* AlInP2 [P3m1]: LDA harmonic average of the effective mass of holes over crystal directions 0.292 m_e